| Compound | Space group | Case | Theory | Computed band gap Eg [eV] |
|---|---|---|---|---|
| LaSi₂TaO₈(100) | #119 | 6.9 Å film | PW91 | 3.16 |